Simulation summary

| formula | symmetry | method | shear modulus μ [GPa] | Young's modulus of elasticity [GPa] |
|---|---|---|---|---|
| ZrFe₃Si₂ | Pmmn | DFT-r2SCAN | 72 | 186 |